AlHf4Si4 (001) (space group C2/m), terminated by Al over HfSi and, on the other side, terminated by HfSi over HfSi and HfSi | r2SCAN | average surface energy 1.69 J m⁻² | tensile surface stress averaged over both faces and all in-plane directions 1.8 N/m
Ba2F2Mn2OSe2 (103) (space group I4/mmm), terminated by MnO over Se and, on the other side, terminated by Se over F | r2SCAN | average surface energy 0.58 J m⁻² | tensile surface stress averaged over both faces and all in-plane directions 1.1 N/m
Ag2GaPdY4 (0001) (space group R-3m), terminated by half a plane of Ag over Y | r2SCAN | average surface energy 1.20 J m⁻² | tensile surface stress averaged over both faces and all in-plane directions 1.7 N/m
CaZnSn (space group P63mc), (10-12) surface, ending in Zn over Sn and 2 Ca and, on the other side, ending in Sn over Zn and 2 Ca | r2SCAN | average surface energy 0.85 J m⁻² | tensile surface stress averaged over both faces and all in-plane directions 0.6 N/m
C45H27EuO6 (010) (space group P1), terminated by H (out of HC) over H, half a plane of C, half a plane of C, H, HC and C and, on the other side, terminated by H over H, H, half a plane of C, half a plane of C, H, C, C, C (out of HC) and C | r²SCAN+rVV10 | average surface energy 0.087 J m⁻² | tensile surface stress averaged over both faces and all in-plane directions 0.0 N/m
BaSrMnWO6 (space group F-43m), (100) surface, ending in O over BaSr and, on the other side, ending in MnWO4 over O | r²SCAN+U | average surface energy 1.14 J m⁻² | energy of occupied surface states above the valence band maximum 0.57 eV | tensile surface stress averaged over both faces and all in-plane directions 1.5 N/m
MgZn4O5 (space group P3m1), (10-10) surface, ending in Mg2Zn3O5 over Zn5O5 and, on the other side, ending in Zn5O5 over Mg2Zn3O5 | r2SCAN | average surface energy 1.19 J m⁻² | energy of occupied surface states above the valence band maximum 0.36 eV | tensile surface stress averaged over both faces and all in-plane directions -1.4 N/m
ordered Mg0.75Zn0.25O (10-1) (space group Cm), terminated by Mg2O2 over MgZnO2 and, on the other side, terminated by MgZnO2 over Mg2O2 | r2SCAN | average surface energy 1.40 J m⁻² | energy of occupied surface states above the valence band maximum 0.55 eV | tensile surface stress averaged over both faces and all in-plane directions -1.2 N/m